DFT results

Within our DFT code (PBEsol), Si: silicon with 1 B and 2 O added, and 2 Si removed, in charge state −1, structure e8f84a is found to have an E − E$_{start}$ of -0.28 eV.
Within r2SCAN+rVV10, CrGeTe2 [P4/mmm] is found to have a net magnetization of 1.00 μ_B/atom.
CoPt$_{4}$CuAl$_{2}$ [P4/mmm] was studied in DFT-r2SCAN, where its enthalpy of formation equals -0.70 eV atom⁻¹.
MgZn$_{2}$S$_{3}$ [Cmc2$_{1}$] was studied in r2SCAN+rVV10, where its theoretical density equals 3.41 g/cm³, its energy relative to the most stable decomposition products equals 28 meV/atom and its cohesive energy (E$_{coh}$) equals 3.59 eV atom⁻¹.
BaTaSe$_{3}$ [P6$_{3}$/mmc] was studied in DFT-PBE, where its theoretical density equals 6.88 g/cm³, its energy relative to the most stable decomposition products equals 23 meV/atom, its cohesive energy (E$_{coh}$) equals 4.88 eV atom⁻¹ and its N(E$_{F}$) equals 0.32 per eV per atom.
Within DFT-r2SCAN, NiAs-type CuSn [P6$_{3}$/mmc] is found to have a theoretical density of 8.14 g/cm³, an energy relative to the most stable decomposition products of 11 meV/atom, a cohesive energy (E$_{coh}$) of 3.57 eV atom⁻¹ and a N(E$_{F}$) of 0.31 per eV per atom.
Yb$_{2}$HfZrSb$_{2}$ [P-4m2] was studied in r2SCAN+rVV10, where its theoretical density equals 9.39 g/cm³, its energy relative to the most stable decomposition products equals 46 meV/atom, its cohesive energy (E$_{coh}$) equals 4.68 eV atom⁻¹ and its N(E$_{F}$) equals 0.74 per eV per atom.
Within DFT-r2SCAN, Ni3GaAl2 [P-3m1] is found to have a computed band gap of 0.00 eV.
Within r2SCAN+rVV10, scheelite-type HfSiO4 [I41/a] is found to have a computed band gap of 5.47 eV. In the lab, HfSiO4 (amorphous) shows a band gap of 6.0 eV.
Si in Ge(001) in the presence of Bi (Δμ = −0.05 eV) was studied in DFT-r2SCAN, where its surface energy per unit area equals 0.377 J m⁻², its clearing chemical potential equals -0.729 eV, its mean surface stress equals -0.345 N/m, its distance from a phase boundary equals 0.68 eV and its ΔE (segregation) equals 0.0793 eV.
Nb$_{3}$WC$_{4}$ [Pm-3m] was studied in DFT-r2SCAN, where its enthalpy of formation equals -0.41 eV atom⁻¹.
the (21-31) NiPtGe surface [P-62m] (treated as non-magnetic) was studied in DFT-r2SCAN, where its surface energy σ equals 1.41 J m⁻².
Within DFT-r2SCAN, BaCdZnF6 [Cmc21] is found to have an enthalpy of formation of -3.08 eV atom⁻¹.
Within DFT-PBE, the (10-12) δ′-niobium nitride surface is found to have a surface energy σ of 2.50 J m⁻².
Within DFT-r2SCAN, the (101) ZnGa$_{8}$As$_{9}$ surface [I-4m2] is found to have a surface energy σ of 0.88 J m⁻².
HfO2: monoclinic HfO2 with 1 C and 1 F added, and 3 O removed, in charge state −1, structure f1aa3d was studied in our DFT code (PBEsol), where its E − E$_{start}$ equals -0.88 eV.
CsAs$_{4}$O$_{6}$I [P6/mmm] was studied in HSE06+D3, where its computed minimum direct band gap equals 4.20 eV, its theoretical density equals 4.74 g/cm³ and its energy relative to the most stable decomposition products equals -50 meV/atom.
Within DFT-r2SCAN, CsTaNbSe$_{4}$ [Pmm2] is found to have a cell volume per atom of 28.0 A^3/atom.
Within PET-MAD, the (110) surface of BaCoN [Cmcm] is found to have an energy of the NH$_{3}$ dissociation transition state, optimised and evaluated with a machine-learned interatomic potential of -0.07 eV, a non-dissociative NH$_{3}$ adsorption energy for structures optimised and evaluated with a machine-learning interatomic potential of -0.68 eV and a co-adsorption energy of neighbouring NH$_{3}$ fragments from a machine-learning interatomic potential at its own optimised geometries of -0.46 eV.
Within Quantum ESPRESSO (PBE), a 10 um, 1E16/cm3 doped 3C-C drift region (remark: an upper limit) is found to have a log10 tunneling leakage at breakdown of -20 A/cm².
BaNi$_{4}$In [F-43m] was studied in DFT-r2SCAN, where its largest local moment equals 0.29 Bohr magnetons, its μ_0M_s equals 0.11 T, its absolute DOS spin polarization at E$_{F}$ equals 57 % and its energy by which FM order is favored over the best competing order equals 9.5 meV per magnetic atom.
NaTmF$_{4}$ [I4$_{1}$/amd] was studied in DFT-r2SCAN (remark: 4f moments left out), where its net magnetization equals 0.00 μ_B/atom.
Within r2SCAN+rVV10, the (10-12) CaAuSb surface [P6$_{3}$mc] is found to have a surface energy σ of 0.79 J m⁻².
TaIrSn [F-43m] was studied in DFT-r2SCAN, where its theoretical density equals 13.75 g/cm³, its energy relative to the most stable decomposition products equals -182 meV/atom and its cohesive energy (E$_{coh}$) equals 6.73 eV atom⁻¹.
CoSi2 on Si, type B, 1/3 Al in plane 0, doped to 2.05 × 10²⁰ cm⁻³ was studied in our DFT code (LDA), where its work per unit area to separate the interface into two free surfaces equals 3.52 J m⁻², its depth at which the Fermi level lies in the slab's own bands equals 0.00 eV, its log10 of the n-type contact resistance-area product equals -8.87 Ω cm² and its log10 of the p-type specific contact resistivity equals -8.86 Ω cm².
Na$_{2}$AlH$_{5}$ [C2/c] was studied in DFT-r2SCAN, where its theoretical density equals 1.52 g/cm³ and its cohesive energy (E$_{coh}$) equals 2.40 eV atom⁻¹.
Within our DFT code (r2SCAN), CuInSe2, doped with 10^18 cm⁻³ Mg, grown at 600 °C with anion share 1 and copper share 1 is found to have a log10 of the solid solubility limit in atoms/cm³ of 21.09 and a supersaturation (μ − μ$_{sat}$) of -0.537 eV.
Th$_{3}$O$_{2}$N$_{2}$Se [R-3m] was studied in r2SCAN+rVV10, where its cell volume per atom equals 18.0 A^3/atom.
Ca$_{2}$CuNiN$_{2}$ [P4$_{2}$/mnm] was studied in DFT-r2SCAN, where its computed band gap equals 0.00 eV.
the (101) Rb$_{2}$Zn$_{3}$O$_{4}$ surface [Ibam] was studied in r2SCAN+rVV10, where its surface energy σ equals 0.76 J m⁻².
Within DFT-PBEsol, Pt$_{2}$PbSn [P-6m2] is found to have a theoretical density of 14.21 g/cm³ and a N(E$_{F}$) of 0.41 per eV per atom.
Within DFT-r2SCAN, Be$_{4}$P$_{6}$N$_{12}$S [I-43m] is found to have a bulk modulus of 166 GPa.